When O11Sn4Sr4 (P1, #1) is calculated with r2SCAN shifted to the HSE06 gap, the long-wavelength refractive index is 2.17, the optical dielectric constant is 4.73, the refractive index n (λ = 589 nm) is 2.74, the long-wavelength refractive-index anisotropy is 0.140, the double refraction for 589 nm light is 1.067 and the photon energy at which the direct absorption coefficient reaches 1 μm⁻¹ is 2.11 eV.

We ran r2SCAN+U shifted to the HSE06 gap on AsMnNaO4 (Pnma, #62) and found that its long-wavelength refractive index is 1.73, its optical dielectric constant is 2.99, its refractive index n (λ = 589 nm) is 1.75, its long-wavelength refractive-index anisotropy is 0.027, its double refraction for 589 nm light is 0.026 and its Abbe no. is 41.